Simulation summary

Formula	Symmetry	System	Functional	Remark	Magnetic moment per atom [Bohr magnetons per atom]
Co2BaAs2(101) surface	#139	11.0 Å film	r2SCAN+rVV10	doubtful	0.13
CrPbO4	#65	-	DFT (PBEsol)	-	0.33
Cr2SbTe(11-20) surface	#187	4.0 Å film	DFT (r2SCAN)	-	1.75
PtFe	-	thin film exposing the (110) face, about 8 Å thick, with Co for the outermost Fe	DFT (PBEsol)	-	1.45
rutile VO2	-	-	DFT (LDA)	-	0.28
MnMgGe(001) surface	#129	19.3 Å film	PBE+D2	-	0.65
Ni2CoFe3(010) surface	#12	5.4 Å film	DFT (r2SCAN)	-	2.07
NiFeB	#69	-	LAK	-	0.89
Co2FeMn(010) surface	#44	4.0 Å film	DFT (PBE)	-	2.46
CoNa2KF6	#225	-	DFT (PBEsol)	-	0.40
Fe8CrMnB4Si2	#87	-	DFT (PBEsol)	-	0.85
L12 NiFe3(111) surface	-	4.1 Å film	DFT (PBEsol)	-	2.22
Pd3Co4	-	thin film exposing the (100) face, about 10 Å thick ({211} on the underlying cubic axes), with Ni for the outermost Pd	DFT (LDA)	-	1.18
FeCo	-	thin film exposing the (010) face, about 8 Å thick ({110} on the underlying cubic axes), with Al for the outermost Fe	DFT (PBEsol)	-	1.25
NiP2SnSe6	C2	-	DFT (PBEsol)	-	0.00
MnLiAs(100) surface	#129	3.8 Å film	DFT (PBEsol)	not the ground state	1.10
Ni7Co2Mn3	#10	-	DFT (r2SCAN)	-	1.62
MnNa2Cl4	#55	-	BLYP	-	0.71
NiO8ICl	#146	two-dimensional (2D) nanosheet, 2 layers	PBE0	-	0.18
PdNi	-	thin film exposing the (110) face, about 8 Å thick ({100} on the underlying cubic axes), with Au for the outermost Ni	DFT (PBEsol)	-	0.30
CoFe2Mo3B3	#38	-	DFT (PBE)	-	0.31
D019 GaFe3(0001) surface	#194	8.2 Å film	DFT (PBE)	-	1.73
CoLiCs2F6	#166	-	DFT (r2SCAN)	-	0.40
orthorhombic CrB(001) surface	-	10.1 Å film	DFT (PBEsol)	-	0.16
Sn3VO8	#71	-	LAK	-	0.08
CdCoAs	#129	-	DFT (PBEsol)	-	0.25
NiMnO2	#123	-	DFT (PBE)	not the ground state; doubtful	1.55
V2FeMnLi2O8	#12	-	DFT (r2SCAN)	-	0.64
FeB(001) surface	#63	7.4 Å film	DFT (PBEsol)	-	0.67
CuCo2Ta(11-20) surface	#156	4.0 Å film	DFT (PBE)	-	0.79
L12 TiCo3	Pm-3m	(111) surface, 4.1 Å film	DFT (PBE)	-	0.70
PdCo2Mn(110) surface	#99	7.8 Å film	DFT (PBE)	-	1.95